First-principles data

We ran HSE06 on BaCdPF [P63mc] and found that its calculated band gap is 1.87 eV.